First-principles data

formula & case & functional & remark & result \\
\hline
aqueous-phase scission of the tungsten–oxygen bond in WO$_2$(OH)-OWO$_2$OH (a molecular model for WO$_3$) by HF & 3 additional explicit waters, etchant concentration 1 mol/L, via initial coordination of the entering group to the metal & ωB97M-V/C-PCM//B3LYP-D4 & this method missed its lab check; includes the metal's uptake of water; the metal may hold too few waters; forms with a further bridge, which can be much lower, were left out & Gibbs free energy of the reactant complex relative to the separated reactants at 25 °C -40.7 kJ/mol; free-energy difference at 25 °C (first intermediate, with the bond intact and a non-water entering group attached to the metal, minus separated reactants) -98.0 kJ/mol; Gibbs free energy of the second transition state (H transfer) relative to the separated reactants at 25 °C -24.6 kJ/mol; Gibbs free energy of the second intermediate (bond intact, new non-water ligand on the metal) relative to the separated reactants at 25 °C -75.8 kJ/mol; G$_{rel}$ of the 3rd TS (W-O bond-breaking step, T = 25 °C, zero at isolated reactants) -42.0 kJ/mol \\
aqueous-phase scission of the gallium–nitrogen bond in GaCl$_2$(H$_2$O)-NH$_2$ (a molecular model for GaN) by H$_3$PO$_4$ & 3 additional explicit waters, etchant concentration 1 mol/L, via initial coordination of the entering group to the metal & r2SCAN-D4/SMD//B3LYP-D4 & this method missed its lab check; includes the metal's uptake of water; the metal may hold too few waters & Gibbs free energy of the reactant complex relative to the separated reactants at 25 °C 1.1 kJ/mol; G(intermediate) − G(separated reactants) at 25 °C (bond intact, new non-aqua ligand on the metal) -14.3 kJ/mol; free energy of the second transition state (Ga–N bond breaking) relative to the isolated reactants at 25 °C 30.6 kJ/mol \\
aqueous cleavage of the Ti-N bond of Ti(NH2)3-NHTi(NH2)3 (a cluster model of a nitrogen-rich nitride of Ti) by HO2⁻ (keeping its O-O bond) & 3 additional explicit waters, etchant concentration 1 mol/L, via initial coordination of the entering group to the metal & LC-ωPBE-D3(BJ)/SMD//B3LYP-D4 & this method missed its lab check; includes the metal's uptake of water; the metal may hold too few waters; forms with a further bridge, which can be much lower, were left out & Gibbs free energy of the reactant complex relative to the separated reactants at 25 °C -317.2 kJ/mol; Gibbs energy of activation for TS1 measured from the separated reactants (Ti-O formation and H transfer, 25 °C) -317.7 kJ/mol; free-energy difference at 25 °C (first intermediate, with the bond intact and a non-water entering group attached to the metal, minus separated reactants) -326.2 kJ/mol; Gibbs free energy of the second intermediate (bond intact, new non-water ligand on the metal) relative to the separated reactants at 25 °C -357.7 kJ/mol; free energy of the third activated complex (H transfer) relative to the sum of the individual reactant free energies at 25 °C -357.2 kJ/mol; IM3 free energy (ΔG) measured from the separate reactants at 25 °C with a new group other than water attached to the metal before bond cleavage -373.8 kJ/mol \\
breaking of the Zr-O bond in a cluster model of ZrO$_2$, Zr(OH)F$_2$-OZr(OH)$_3$, by HF with H$_3$O⁺ participation in the aqueous phase & with 3 extra waters treated explicitly, 1 mol L⁻¹ preassembled etchant, metal first coordinates the incoming group & r2SCAN-D4/SMD//B3LYP-D4 & this method missed its lab check; includes the metal's uptake of water; the metal may hold too few waters; forms with a further bridge, which can be much lower, were left out & Gibbs free energy of the reactant complex relative to the separated reactants at 25 °C -130.0 kJ/mol; Gibbs energy of activation Δ‡G for TS1 measured from the isolated reactants (formation of the Zr-F bond, 25 °C) -104.2 kJ/mol; free-energy difference at 25 °C (first intermediate, with the bond intact and a non-water entering group attached to the metal, minus separated reactants) -164.7 kJ/mol; relative Gibbs energy of TS2 (2 H transfers, 25 °C, separated reactants = 0) -126.2 kJ/mol; Gibbs free energy of the second intermediate (bond intact, new non-water ligand on the metal) relative to the separated reactants at 25 °C -169.3 kJ/mol; G$_{rel}$ of the 3rd TS (Zr-O bond-breaking step, T = 25 °C, zero at isolated reactants) -116.5 kJ/mol \\
aqueous oxidation of the Ge-Ge bond of Ge(OGeH3)3-GeH3 (a cluster model of germanium under its native oxide) by H2O2 & multistep oxidation in 1 M etchant with 3 extra explicit solvent waters & LC-ωPBE-D3(BJ)/SMD//B3LYP-D4 & this method missed its lab check & Gibbs free energy of the reactant complex relative to the separated reactants at 25 °C 16.7 kJ/mol; G(adduct intermediate) − G(separated reactants) at 25 °C 88.8 kJ/mol; free energy of the second transition state (Ge–O bond forming, Ge–Ge and O–O bonds breaking, hydrogen transfer) with respect to the isolated reactants at 25 °C 142.4 kJ/mol; free energy of the product complex with respect to the isolated reactants at 25 °C -353.2 kJ/mol \\
aqueous Al-Sb scission with OH⁻ as the etching species (AlCl2(H2O)-SbH2 cluster for AlSb) & hydrolytic pathway, 1 M etchant, 3 added explicit waters & r2SCAN-D4/SMD//B3LYP-D4 & this method missed its lab check; includes the metal's uptake of water; the metal may hold too few waters & Gibbs free energy of the reactant complex relative to the separated reactants at 25 °C -78.1 kJ/mol; G(TS1) − G(separated reactants) for Al–Sb scission at 25 °C -56.8 kJ/mol; ΔG(INT) relative to reactants at infinite separation, bond broken, no new group other than water on the metal, 25 °C -85.4 kJ/mol; Gibbs free energy of the second transition state (H transfer) relative to the separated reactants at 25 °C -86.6 kJ/mol; free energy of the product complex with respect to the isolated reactants at 25 °C -150.1 kJ/mol \\
H2PO4⁻-induced splitting of the Si–N bond of the water-solvated silicon nitride cluster Si(OH)3-NHSi(OH)3 & 1 M etchant, 3 more waters treated explicitly, associative channel & PBE0-D3(BJ)/SMD//B3LYP-D4 & this method missed its lab check & Gibbs free energy of the reactant complex relative to the separated reactants at 25 °C -19.2 kJ/mol; Gibbs energy of activation Δ‡G for TS1 measured from the isolated reactants (formation of the Si-O bond, 25 °C) 41.7 kJ/mol; G(adduct intermediate) − G(separated reactants) at 25 °C -3.8 kJ/mol; free energy of the second transition state (Si–N bond breaking) relative to the isolated reactants at 25 °C 4.8 kJ/mol; free energy of the product complex with respect to the isolated reactants at 25 °C -51.8 kJ/mol \\
aqueous-phase scission of the silicon–oxygen bond in Si(OH)$_2$F-OSi(OH)$_3$ (a molecular model for SiO$_2$) by H$_3$PO$_4$ & plus 4 explicit H2O, etchant conc. 1 M, proceeding associatively & ωB97M-V/C-PCM//B3LYP-D4 & this method missed its lab check & Gibbs free energy of the reactant complex relative to the separated reactants at 25 °C 20.7 kJ/mol; Gibbs energy of activation for TS1 measured from the separated reactants (Si-O formation and H transfer, 25 °C) 28.5 kJ/mol; ΔG for forming the first intermediate, an adduct, from the separate reactants at 25 °C 20.9 kJ/mol; Gibbs free energy of the second transition state (H transfer) relative to the separated reactants at 25 °C 67.0 kJ/mol; Gibbs free energy change from the separated reactants to the second intermediate, an adduct, at 25 °C 67.3 kJ/mol; G$_{rel}$ of the 3rd TS (Si-O bond-breaking step, T = 25 °C, zero at isolated reactants) 67.4 kJ/mol \\
oxidation of the Si-Si bond in the SiF$_3$-Si(SiH$_3$)(GeH$_3$)$_2$ cluster (a model for SiGe) by CH3C(O)OOH in aqueous medium & multistep oxidation in 1 M etchant with 3 extra explicit solvent waters & r2SCAN-D4/SMD//B3LYP-D4 & this method missed its lab check & Gibbs free energy of the reactant complex relative to the separated reactants at 25 °C 24.7 kJ/mol; Gibbs energy of activation for TS1 measured from the separated reactants (Si-O formation and H transfer, 25 °C) 31.0 kJ/mol; G(adduct intermediate) − G(separated reactants) at 25 °C 16.5 kJ/mol; free energy of the second transition state (Si–O bond forming, Si–Si and O–O bonds breaking, hydrogen transfer) with respect to the isolated reactants at 25 °C 2.8 kJ/mol; free energy of the product complex with respect to the isolated reactants at 25 °C -483.0 kJ/mol \\
Al–As bond oxidation in Al(OH)$_2$(H$_2$O)-AsH$_2$ (AlAs cluster model) by aqueous Br$_2$ & multistep oxidation in 1 M etchant with 3 extra explicit solvent waters & ωB97M-V/SMD//B3LYP-D4 & this method missed its lab check; includes the metal's uptake of water; the metal may hold too few waters & Gibbs free energy of the reactant complex relative to the separated reactants at 25 °C 4.7 kJ/mol; ΔG$_{INT1}$ vs. separate reactants (oxidant split, bond unbroken, no new ligand other than H2O on the metal, 25 °C) -206.6 kJ/mol; relative Gibbs free energy of intermediate 2 vs. separated reactants, target bond still intact, no new ligand other than water on the metal after oxidant cleavage, at 25 °C -208.1 kJ/mol; G$_{rel}$ of the 3rd TS (Al-As bond-breaking step, T = 25 °C, zero at isolated reactants) -207.8 kJ/mol; free energy of the product complex with respect to the isolated reactants at 25 °C -283.3 kJ/mol \\
aqueous cleavage of the Si-C bond of SiF3-C≡CH (a cluster model of a low-k film, as made or after a plasma) by water & pure water, 3 explicit water molecules added, via the associative pathway & r2SCAN-D4/SMD//B3LYP-D4 & this method missed its lab check & Gibbs free energy of the reactant complex relative to the separated reactants at 25 °C 18.8 kJ/mol; ΔG for forming the first intermediate, an adduct, from the separate reactants at 25 °C -1.3 kJ/mol; Gibbs free energy change from the separated reactants to the second intermediate, an adduct, at 25 °C -6.7 kJ/mol; Gibbs energy of the third transition state relative to the separated reactants (Si-C breaks and 2 H transfers, 25 °C) 56.0 kJ/mol; free energy of the product complex with respect to the isolated reactants at 25 °C -51.6 kJ/mol \\
hydrolysis of the Ge-H bond of GeH(SiH$_3$)$_2$-H (a cluster model of SiGe) by water assisted by NH$_3$ in aqueous solution & 3 more waters included explicitly, 1 mol dm⁻³ etchant, proceeds directly with no adduct & r2SCAN-D4/SMD//B3LYP-D4 & this method missed its lab check & Gibbs free energy of the reactant complex relative to the separated reactants at 25 °C 28.3 kJ/mol; relative Gibbs free energy of the TS for Ge–O formation, Ge–H cleavage and H transfer at 25 °C (separated reactants = 0) 127.0 kJ/mol; free energy of the product complex with respect to the isolated reactants at 25 °C 27.4 kJ/mol \\
OH⁻-mediated Ti–O bond scission in the TiO$_2$ model cluster Ti(OH)$_3$-OTi(OH)$_3$ in water & cluster-continuum, 1 added explicit waters, etchant at 1 M, hydrolysis path & ωB97M-V/C-PCM//B3LYP-D4 & this method missed its lab check; includes the metal's uptake of water; the metal may hold too few waters; with so few waters the separated reactants lie too high, so the etchant seems too reactive; forms with a further bridge, which can be much lower, were left out & Gibbs free energy of the reactant complex relative to the separated reactants at 25 °C -85.5 kJ/mol; ΔG$_{TS}$ relative to the free reactants for Ti–O bond scission at 25 °C -60.2 kJ/mol; free energy of the product complex with respect to the isolated reactants at 25 °C -64.5 kJ/mol \\
Ge–Si oxidation by ClO⁻(aq) in SiGe modeled as the Ge(OH)$_3$-SiH$_3$ cluster & multistep oxidation in 1 M etchant with 3 extra explicit solvent waters & ωB97M-V/SMD//B3LYP-D4 & this method missed its lab check & Gibbs free energy of the reactant complex relative to the separated reactants at 25 °C 25.7 kJ/mol; Gibbs energy of activation Δ‡G for TS1 measured from the isolated reactants (formation of the Si-O bond, 25 °C) 28.7 kJ/mol; intermediate Gibbs free energy w.r.t. reactants at infinite separation (unbroken bond, 25 °C) 22.7 kJ/mol; Gibbs energy of the second transition state relative to the separated reactants (Ge-O forms, Ge-Si breaks and O-Cl breaks, 25 °C) 32.3 kJ/mol; free energy of the product complex with respect to the isolated reactants at 25 °C -416.0 kJ/mol \\
aqueous-phase scission of the zirconium–oxygen bond in Zr(OH)$_3$-OZr(OH)$_3$ (a molecular model for ZrO$_2$) by H$_3$PO$_4$ & 1 supplementary explicit water, [etchant] 1 mol/L, the new group coordinating to the metal as the first step & ωB97M-V/C-PCM//B3LYP-D4 & this method missed its lab check; includes the metal's uptake of water; the metal may hold too few waters; forms with a further bridge, which can be much lower, were left out & Gibbs free energy of the reactant complex relative to the separated reactants at 25 °C -23.7 kJ/mol; free-energy difference at 25 °C (first intermediate, with the bond intact and a non-water entering group attached to the metal, minus separated reactants) -96.9 kJ/mol; Gibbs free energy of the second transition state (H transfer) relative to the separated reactants at 25 °C -63.2 kJ/mol; Gibbs free energy of the second intermediate (bond intact, new non-water ligand on the metal) relative to the separated reactants at 25 °C -93.7 kJ/mol; free energy of the Zr–O bond-forming transition state TS3 relative to the isolated reactants at 25 °C -60.3 kJ/mol; IM3 free energy (ΔG) measured from the separate reactants at 25 °C with a new group other than water attached to the metal before bond cleavage -127.4 kJ/mol \\
Ti-N bond-breaking reaction in wet etching of an oxidized titanium nitride surface (modeled as the cluster Ti(OH)$_3$-NHTi(OH)$_3$) by aqueous HF & 3 additional explicit waters, etchant concentration 1 mol/L, via initial coordination of the entering group to the metal & ωB97M-V/SMD//B3LYP-D4 & this method missed its lab check; includes the metal's uptake of water; the metal may hold too few waters; forms with a further bridge, which can be much lower, were left out & Gibbs free energy of the reactant complex relative to the separated reactants at 25 °C -35.5 kJ/mol; G(intermediate) − G(separated reactants) at 25 °C (bond intact, new non-aqua ligand on the metal) -70.9 kJ/mol; free energy of the product complex with respect to the isolated reactants at 25 °C -122.5 kJ/mol \\
scission by HF(aq) with HCl(aq) of the Si–N bond in the Si(NHSiH$_3$)F$_2$-NHSiH$_3$ cluster model of SiN_x & 1 M pre-complexed etchant, +3 explicit H2O, associative route & LC-ωPBE-D3(BJ)/SMD//B3LYP-D4 & this method missed its lab check & Gibbs free energy of the reactant complex relative to the separated reactants at 25 °C 28.3 kJ/mol; Gibbs energy of activation for TS1 measured from the separated reactants (Si-F formation and H transfer, 25 °C) 44.3 kJ/mol; ΔG for forming the first intermediate, an adduct, from the separate reactants at 25 °C -11.8 kJ/mol; Gibbs free energy change from the separated reactants to the second intermediate, an adduct, at 25 °C -11.5 kJ/mol; relative Gibbs energy of TS2 (2 H transfers, 25 °C, separated reactants = 0) 0.1 kJ/mol; Gibbs free energy change for forming the third intermediate (adduct) from the isolated reactants at 25 °C -11.3 kJ/mol \\
aqueous cleavage of the Si-O bond of Si(C(CH3)3)(CH3)2-OSiH3 (a cluster model of a silylated oxide or low-k film) by HF & 3 more waters included explicitly, 1 mol dm⁻³ etchant, proceeds directly with no adduct & ωB97M-V/C-PCM//B3LYP-D4 & this method missed its lab check & Gibbs free energy of the reactant complex relative to the separated reactants at 25 °C 31.8 kJ/mol; Gibbs energy at 25 °C of the activated complex (formation of Si–F, rupture of Si–O, 4 hydrogen transfers) taking the separated reactants as zero 132.3 kJ/mol; free energy of the product complex with respect to the isolated reactants at 25 °C 19.8 kJ/mol \\
aqueous cleavage of the Si-Si bond of SiH$_3$-SiH$_3$ (a cluster model of silicon) by F⁻ & etchant 1 mol dm⁻³, 1 additional explicit solvent water, associative mechanism & LC-ωPBE-D3(BJ)/SMD//B3LYP-D4 & this method missed its lab check; with so few waters the separated reactants lie too high, so the etchant seems too reactive & Gibbs free energy of the reactant complex relative to the separated reactants at 25 °C 26.5 kJ/mol; ΔG for forming the first intermediate, an adduct, from the separate reactants at 25 °C 22.8 kJ/mol; free energy of intermediate 2, with the bond cleaved and a new group on the centre, relative to the isolated reactants at 25 °C 64.6 kJ/mol; Gibbs free energy of intermediate 3 (bond cleaved, new group on the central atom) relative to the separated reactants at 25 °C 61.7 kJ/mol; free energy of the H-transfer transition state TS4 relative to the isolated reactants at 25 °C 61.0 kJ/mol; free energy of the product complex with respect to the isolated reactants at 25 °C -53.5 kJ/mol \\
Si–N bond cleavage by aqueous OH⁻ in the silicon nitride cluster model Si(NH$_2$)$_3$-NH$_2$ & plus 2 explicit H2O, etchant conc. 1 M, proceeding associatively & DLPNO-CCSD(T)/CBS//B3LYP-D4 plus ωB97M-V/SMD solvation & this method missed its lab check & Gibbs free energy of the reactant complex relative to the separated reactants at 25 °C 27.8 kJ/mol; Gibbs energy of activation for TS1 measured from the separated reactants (Si-O formation and H transfer, 25 °C) 73.7 kJ/mol; ΔG for forming the first intermediate, an adduct, from the separate reactants at 25 °C 38.8 kJ/mol; Gibbs free energy change from the separated reactants to the second intermediate, an adduct, at 25 °C 25.8 kJ/mol; G$_{rel}$ of the 3rd TS (Si-N bond-breaking step, T = 25 °C, zero at isolated reactants) 34.5 kJ/mol; free energy of the product complex with respect to the isolated reactants at 25 °C -32.5 kJ/mol \\
aqueous-phase reaction of HF$_2$⁻ with Si(SiH$_3$)F$_2$-SiH$_3$ (Si cluster model) that breaks the Si-Si bond & etchant 1 mol dm⁻³, 1 additional explicit solvent water, associative mechanism & PBE0-D3(BJ)/SMD//B3LYP-D4 & this method missed its lab check; with so few waters the separated reactants lie too high, so the etchant seems too reactive & Gibbs free energy of the reactant complex relative to the separated reactants at 25 °C 32.2 kJ/mol; ΔG for forming the first intermediate, an adduct, from the separate reactants at 25 °C 4.0 kJ/mol; Gibbs free energy ΔG at 25 °C of the second transition state, in which the Si–Si bond breaks, referenced to infinitely separated reactants 64.2 kJ/mol; free energy of intermediate 2, with the bond cleaved and a new group on the centre, relative to the isolated reactants at 25 °C 60.0 kJ/mol; free energy of the product complex with respect to the isolated reactants at 25 °C -117.3 kJ/mol \\
attack of HCl on Sn(CH$_3$)$_2$(OH)-OSn(OH)$_2$CH$_3$ (a cluster representing a tin-oxo resist) that breaks the Sn–O bond in water & with 3 extra waters treated explicitly, 1 mol L⁻¹ preassembled etchant, metal first coordinates the incoming group & ωB97M-V/SMD//B3LYP-D4 & this method missed its lab check; includes the metal's uptake of water; the metal may hold too few waters; forms with a further bridge, which can be much lower, were left out & Gibbs free energy of the reactant complex relative to the separated reactants at 25 °C -53.7 kJ/mol; G(intermediate) − G(separated reactants) at 25 °C (bond intact, new non-aqua ligand on the metal) -57.3 kJ/mol; free energy of the product complex with respect to the isolated reactants at 25 °C -46.4 kJ/mol \\
the aqueous cleavage of the Ga-N bond of Ga(NH2)2(NH3)-NHGa(NH2)2(NH3) (a cluster model of GaN) by H2O2 (keeping its O-O bond) & 3 further explicit waters, etchant at 1 mol/L, a path on which the metal first binds the new group & r2SCAN-D4/SMD//B3LYP-D4 & this method missed its lab check; includes the metal's uptake of water; the metal may hold too few waters; forms with a further bridge, which can be much lower, were left out & Gibbs free energy of the reactant complex relative to the separated reactants at 25 °C -147.7 kJ/mol; Gibbs energy of activation Δ‡G for TS1 measured from the isolated reactants (formation of the Ga-O bond, 25 °C) -117.9 kJ/mol; G(intermediate) − G(separated reactants) at 25 °C (bond intact, new non-aqua ligand on the metal) -152.8 kJ/mol; free energy of the second transition state (Ga–N bond breaking) relative to the isolated reactants at 25 °C -107.9 kJ/mol; free energy of the product complex with respect to the isolated reactants at 25 °C -156.4 kJ/mol \\
F⁻-induced Si–Ge bond scission in the SiGe model cluster Si(GeH$_3$)(SiH$_3$)(OH)-GeH$_3$ in water & plus 3 explicit H2O, etchant conc. 1 M, proceeding associatively & ωB97M-V/C-PCM//B3LYP-D4 & this method missed its lab check & Gibbs free energy of the reactant complex relative to the separated reactants at 25 °C 23.2 kJ/mol; ΔG for forming the first intermediate, an adduct, from the separate reactants at 25 °C 20.9 kJ/mol; free energy of intermediate 2, with the bond cleaved and a new group on the centre, relative to the isolated reactants at 25 °C 22.1 kJ/mol; free energy of the third activated complex (H transfer) relative to the sum of the individual reactant free energies at 25 °C 32.6 kJ/mol; free energy of the product complex with respect to the isolated reactants at 25 °C -40.6 kJ/mol \\
SiGe etching by aqueous OH⁻ plus N(CH$_3$)$_4$⁺ (cluster SiH(GeH$_3$)$_2$-GeH$_3$, Si-Ge bond broken) & 1 M pre-complexed etchant, +3 explicit H2O, associative route & ωB97M-V/C-PCM//B3LYP-D4 & this method missed its lab check & Gibbs free energy of the reactant complex relative to the separated reactants at 25 °C 42.8 kJ/mol; Gibbs energy of activation Δ‡G for TS1 measured from the isolated reactants (formation of the Si-O bond, 25 °C) 38.3 kJ/mol; ΔG for forming the first intermediate, an adduct, from the separate reactants at 25 °C 9.0 kJ/mol; free energy of intermediate 2, with the bond cleaved and a new group on the centre, relative to the isolated reactants at 25 °C 6.0 kJ/mol; free energy of the third activated complex (H transfer) relative to the sum of the individual reactant free energies at 25 °C 14.2 kJ/mol; free energy of the product complex with respect to the isolated reactants at 25 °C -53.8 kJ/mol \\
aqueous Al-N scission with HF2⁻ as the etching species (AlCl2(H2O)-NHAl(OH)2(H2O) cluster for AlN) & 1 M etchant, 3 more waters treated explicitly, bond from the metal to the incoming group forms first & PBE0-D3(BJ)/SMD//B3LYP-D4 & this method missed its lab check; includes the metal's uptake of water; the metal may hold too few waters; forms with a further bridge, which can be much lower, were left out & Gibbs free energy of the reactant complex relative to the separated reactants at 25 °C -11.6 kJ/mol; Gibbs energy of activation Δ‡G for TS1 measured from the isolated reactants (formation of the Al-F bond, 25 °C) 15.1 kJ/mol; free-energy difference at 25 °C (first intermediate, with the bond intact and a non-water entering group attached to the metal, minus separated reactants) -31.4 kJ/mol; Gibbs free energy change from the free reactants to the second transition state (formation of the Al–F bond and 2 hydrogen transfers) at 25 °C -14.4 kJ/mol; Gibbs free energy of the second intermediate (bond intact, new non-water ligand on the metal) relative to the separated reactants at 25 °C -66.5 kJ/mol; G$_{rel}$ of the 3rd TS (Al-N bond-breaking step, T = 25 °C, zero at isolated reactants) -2.7 kJ/mol \\
aqueous cleavage of the Si-H bond of Si(OH)-H on an edge of a ten-atom cage cut from silicon and capped with H, as on a (100) face (a cluster model of silicon) by OH⁻ with N(CH3)4⁺ & 1 M pre-complexed etchant, +3 explicit H2O, associative route & PBE0-D3(BJ)/SMD//B3LYP-D4 & this method missed its lab check & Gibbs free energy of the reactant complex relative to the separated reactants at 25 °C -24.6 kJ/mol; Gibbs energy of activation Δ‡G for TS1 measured from the isolated reactants (formation of the Si-O bond, 25 °C) 30.6 kJ/mol; G(adduct intermediate) − G(separated reactants) at 25 °C 1.5 kJ/mol; ΔG(separated reactants → TS2) for Si–H bond cleavage with transfer of H at 25 °C 32.0 kJ/mol; free energy of the product complex with respect to the isolated reactants at 25 °C -89.2 kJ/mol \\
OH⁻-mediated Hf–O bond scission in the HfO$_2$ model cluster Hf(OH)$_3$-OHf(OH)$_3$ in water & microsolvated by 4 additional H2O, c(etchant) = 1 mol/L, bond hydrolysis & r2SCAN-D4/SMD//B3LYP-D4 & this method missed its lab check; includes the metal's uptake of water; the metal may hold too few waters; forms with a further bridge, which can be much lower, were left out & Gibbs free energy of the reactant complex relative to the separated reactants at 25 °C -145.0 kJ/mol; ΔG$_{TS}$ relative to the free reactants for Hf–O bond scission at 25 °C -90.7 kJ/mol; free energy of the product complex with respect to the isolated reactants at 25 °C -128.2 kJ/mol \\
the aqueous cleavage of the Zr-N bond of ZrF3-NH2 (a cluster model of the oxidised surface of a nitride of Zr) by water & 3 further explicit waters, in pure water, hydrolysis & LC-ωPBE-D3(BJ)/SMD//B3LYP-D4 & this method missed its lab check; includes the metal's uptake of water; the metal may hold too few waters & Gibbs free energy of the reactant complex relative to the separated reactants at 25 °C -149.2 kJ/mol; ΔG$_{TS}$ relative to the free reactants for Zr–N bond scission at 25 °C -96.3 kJ/mol; free energy of the product complex with respect to the isolated reactants at 25 °C -146.4 kJ/mol \\
H$_3$O⁺-mediated Si–N hydrolysis in the SiN_x cluster model SiF$_3$-NHSiH$_3$ in aqueous acid & etchant 1 mol dm⁻³, 1 additional explicit solvent water, associative mechanism & ωB97M-V/C-PCM//B3LYP-D4 & this method missed its lab check; with so few waters the separated reactants lie too high, so the etchant seems too reactive & Gibbs free energy of the reactant complex relative to the separated reactants at 25 °C 39.6 kJ/mol; Gibbs energy of activation Δ‡G for TS1 measured from the isolated reactants (formation of the Si-O bond, 25 °C) 40.3 kJ/mol; ΔG for forming the first intermediate, an adduct, from the separate reactants at 25 °C -0.3 kJ/mol; Gibbs free energy of the second transition state (H transfer) relative to the separated reactants at 25 °C 29.6 kJ/mol; Gibbs free energy change from the separated reactants to the second intermediate, an adduct, at 25 °C 20.1 kJ/mol; relative Gibbs energy of transition state 3 (Si-N cleavage and 2 H transfers, separated reactants = 0, 25 °C) 43.4 kJ/mol \\
the aqueous cleavage of the Ge-O bond of Ge(OH)3-OGe(OH)3 (a cluster model of GeO2) by water & 6 further explicit waters, in pure water, associative path & PBE0-D3(BJ)/SMD//B3LYP-D4 & this method missed its lab check & Gibbs free energy of the reactant complex relative to the separated reactants at 25 °C -7.2 kJ/mol; Gibbs energy of activation Δ‡G for TS1 measured from the isolated reactants (formation of the Ge-O bond, 25 °C) 15.6 kJ/mol; ΔG for forming the first intermediate, an adduct, from the separate reactants at 25 °C 13.3 kJ/mol; Gibbs free energy change from the separated reactants to the second intermediate, an adduct, at 25 °C 32.6 kJ/mol; Gibbs free energy change for forming the third intermediate (adduct) from the isolated reactants at 25 °C 25.0 kJ/mol; free energy of the Ge–O bond-breaking transition state TS4 relative to the isolated reactants at 25 °C 26.9 kJ/mol \\
aqueous cleavage of the Si-B bond of SiH2(OH)-BH3⁻ (a cluster model of boron-doped silicon) by F⁻ with NH4⁺ & with 3 extra waters treated explicitly, 1 mol L⁻¹ preassembled etchant, direct pathway involving no adduct & ωB97M-V/SMD//B3LYP-D4 & this method missed its lab check & Gibbs free energy of the reactant complex relative to the separated reactants at 25 °C 24.2 kJ/mol; ΔG$_{TS1}$ relative to infinitely separated reactants (transfer of 2 H), 25 °C 125.7 kJ/mol; relative Gibbs free energy of Int1 (bond unbroken, 25 °C, separated reactants = 0) 58.2 kJ/mol; relative Gibbs energy of TS2 (2 H transfers, 25 °C, separated reactants = 0) 69.8 kJ/mol; second-intermediate Gibbs free energy relative to the reactant asymptote, bond whole, 25 °C 53.3 kJ/mol; Gibbs energy of the third transition state relative to the separated reactants (Si-F forms and Si-B breaks, 25 °C) 60.5 kJ/mol \\